| crystal | symmetry | case | functional | remark | result |
|---|---|---|---|---|---|
| wurtzite-type ZnS with cadmium substituted on 16.7% of the cation sites | - | unstressed, disorder represented by a single Zn40Cd8S48 quasirandom cell | HSE06 | not checked against measurements | kt² 0.4 % |
| amorphous GeSe2 | - | reaction Ge-Se + HCl → Ge-Cl + H-Se of one molecule with one Ge-Se bond, at one 2.36 Å bond picked as typical, with the attacked Ge bonded to 4 Se, and the leaving Se to 2 Ge at an angle of 102° to the bond | r²SCAN+rVV10 | this method missed its lab check on reaction energies; a learned potential made the glass | energy of reaction from the separated gas molecule and glass, negative when energetically favored 0.39 eV |
| monoclinic HfO2 | P21/c | Ca(Hf)-W(Hf), charge +1, spin 1/2, about C1 symmetry, nucleus: W with 7 O at 1.81 to 2.30 Å, part of the defect, 3.76 Å from the atom with the most spin | PBEsol on HSE06 geometries | transition-metal guests' couplings missed their lab check; this charge is never the stable one; the PAW potential made test molecules' isotropic parts too large; the isotropic part lacks core polarization | isotropic hyperfine parameter a for ¹⁸³W -1.18 MHz |
| GaP (space group F-43m) doped with 7.7×10²⁰ cm⁻³ Sn occupying 3.12% of the Ga sublattice | - | neutral dopants in a periodic supercell, undoped r2SCAN lattice parameters, without SOC | HSE06 on r²SCAN geometries | this method missed its lab check | calculated shift in band-gap energy when the undoped host is given as many electrons, balanced by a uniform positive background charge -0.030 eV |